First-principles data

According to HSE, LaRuIrAsP (space group C222<sub>1</sub>) has an average volume per atom of 18.4 Å³/atom. At the r²SCAN level, HfTa<sub>5</sub>Ag<sub>2</sub> (space group P-4m2) shows an average volume per atom of 18.1 Å³/atom.